Simulation summary

Crystal & Space group & System & Method & Remark & Result & experimental value \\
\hline
Cu$_{3}$Ni & Pm$\bar{3}$m, #221 & - & MACE-MPA-0 (machine-learned potential) & - & ΔH$_{f}$ 0.01 eV/atom & - \\
chalcopyrite AgAlS$_{2}$ & - & - & PBE+D3 & - & computed largest eigenvalue gap in the neighborhood of the Fermi level 2.191 eV; computed occupied-unoccupied gap 2.191 eV & band gap = 3.13 eV (chalcopyrite) \\
SnPbGe$_{2}$ & P3m1, #156 & - & GGA-PBE & - & average DOS within approximately ±0.2 eV of the Fermi level 0.106 states/eV per atom & - \\
SnWO$_{5}$ & Pmc2$_{1}$, #26 & - & DFT-LDA & doubtful: it includes the strain energy of another functional's geometry & ΔH$_{f}$ -1.97 eV/atom & - \\
TiSi & - & (010) film, about 7 Å thick, with Cu for the outermost Si & HSE03 & - & maximum site-projected spin moment 0.905 μ_B & - \\
In$_{6}$Te$_{3}$Se$_{2}$S & Cm, #8 & 2D sheet, 1 monolayer & DFT-LDA & doubtful: it includes the strain energy of another functional's geometry & ΔH$_{f}$ -0.32 eV/atom & - \\
TaRuN(100) surface & P4/nmm, #129 & 6.0-Å-thick slab & GGA-PBEsol & - & average DOS within approximately ±0.2 eV of the Fermi level 0.773 states/eV per atom & - \\
SnSiC2 & P63mc & - & GGA-PBE & - & computed largest eigenvalue gap in the neighborhood of the Fermi level 1.594 eV; computed occupied-unoccupied gap 1.594 eV & - \\
AlNO$_{4}$ & P2$_{1}$, #4 & - & GLLB-SC & - & computed min. direct gap 9.452 eV & - \\
1T-PtSe2 & P-3m1 & sheet, 3 layers & r²SCAN & doubtful & E$_{vac}$ − E$_{F}$ 4.83 eV & - \\
Ba2Li2CS & P-6m2 & (11-20) surface, 8.3 Å film & DFT-LDA & - & electron affinity (EA) 2.27 eV & - \\
Si$_{4}$H & - & 2D sheet, outermost H replaced by Br & GGA-PBE & - & VBM depth below vacuum 5.31 eV & - \\